Simulation summary

At the PBEsol on HSE06 geometries level, a missing Ga atom in indium gallium zinc oxide (InGaZnO4) (P2/m) (Ga and Zn ordered in rows, charge 0, spin 1/2, about C1 symmetry, nucleus: In with 6 O at 2.15 to 2.22 Å, 3.88 Å from the atom with the most spin) (remark: the state is in doubt; the isotropic part lacks core polarization) shows an isotropic ¹¹⁵In hyperfine coupling a of -3.20 MHz and an axial ¹¹⁵In hyperfine coupling b (A∥ = a + 2b) of 0.43 MHz.